Simulation summary

Formula & Symmetry & System & Functional & Result \\
\hline
Ti2Ta2CN & Cmm2 & 2 + 2 superlattice & PET-OMat-S (machine-learned potential) & G$_{VRH}$ 120.1 GPa; Hill-averaged Young's modulus 304.8 GPa \\
SnGeS$_{3}$Se & P3m1 & 1:1 superlattice & PET-MAD-S 1.6+D3(BJ) (machine-learned potential) & G$_{VRH}$ 19.47 GPa; Hill-averaged Young's modulus 49.73 GPa; elastic stiffness c11 119.3 GPa; elastic stiffness c12 51.23 GPa; elastic stiffness c13 11.33 GPa; elastic stiffness c33 32.63 GPa \\
AgAlSeS & P$\bar{4}$ & 2:2 superlattice & PET-OMAD-S (machine-learned potential) & G$_{VRH}$ 17.98 GPa; Hill-averaged Young's modulus 49.31 GPa \\
PtNiSiGe & Pm & 1:1 superlattice & PET-OMat-S (machine-learned potential) & G$_{VRH}$ 50.78 GPa; Hill-averaged Young's modulus 136.5 GPa; ω$_{max}$(Γ) of the simulation cell 401.5 cm-1 \\